r2SCAN run on La2Pd3PtAs4 (P-4m2) finished: volume per atom = 19.7 Å³/atom
r2SCAN+rVV10 run on MnSn5Se6 (C2/m) finished: effective electron mass at 20° to the a* axis = 0.17 m_e, electron effective mass along a direction 20° from [001] = 0.20 m_e, electron effective mass along b = 0.32 m_e